Calculated properties

Compound; Symmetry; System; Functional; Result; lab value
Pb3SnHgTe5; R3m; -; HSE06; theoretical smallest direct gap 0.811 eV; -
Mg₃SnSi₂O₈; No. 12; -; HSE06; theoretical smallest direct gap 3.545 eV; -
InSnO₃; No. 162; -2.4% (0001) biaxial strain; HSE06; "theoretical smallest direct gap 2.725 eV; median energy of the optical transitions 7.964 eV"; -
SnGe₇Se₄Te₄; No. 6; -; HSE06; theoretical smallest direct gap 0.877 eV; -
cadmium hafnate; No. 148; in the unit cell of CaHfO₃; DD-RSH-CAM; theoretical smallest direct gap 5.736 eV; -
SiGe₇; No. 115; uniaxially strained by -3% along [001]; M06; theoretical smallest direct gap 1.097 eV; -
Rb₂Se₅; No. 12; -; HSE06; "theoretical smallest direct gap 1.873 eV; hole mass (harmonic mean over directions) 0.571 m_e"; -
BaCaSbBr; No. 166; -; HSE06; theoretical smallest direct gap 2.677 eV; -
Li₂MoSe₄; No. 227; -; B3PW91; theoretical smallest direct gap 1.460 eV; -
Pb₄SnSe₅; No. 166; under an applied pressure of 4.5 GPa; HSE06; theoretical smallest direct gap 0.177 eV; -
CoI₃; No. 12; uniaxially strained by +1.6% along [010]; HSE06; theoretical smallest direct gap 1.712 eV; -
KAsN₂; No. 227; -; HSE06; "theoretical smallest direct gap 1.976 eV; median energy of the optical transitions 9.082 eV"; -
Pb₂CaB₆O₁₂; No. 148; -0.75% (0001) biaxial strain; HSE06; theoretical smallest direct gap 5.721 eV; -
Bi₂GeO₅; No. 36; uniaxially strained by -1.2% along [010]; mBJ; theoretical smallest direct gap 3.876 eV; Bi2GeO5 (orthorhombic, Cmc21): optical gap = 3.35 eV (powder, nanostructure, from absorption edge near 370 nm, nanosheet microflowers, UV-vis diffuse reflectance)
zinc orthosilicate-V; -; +1.5% (001) biaxial strain; HSE06; "theoretical smallest direct gap 4.287 eV; energy relative to the unstrained cell 3.503 meV/atom; mean in-plane stress, positive in tension 3.763 GPa"; unstrained Zn2SiO4 (willemite, R-3): band gap = 5.4 eV
ZrFe2Ge; Fm-3m; -; HSE06; "theoretical smallest direct gap 1.867 eV; hole mass (harmonic mean over directions) 0.354 m_e"; -